First-principles data

We ran r2SCAN+D4 on AgGeI<sub>3</sub> [P3m1] and found that its E<sub>form</sub> is -0.24 eV per atom.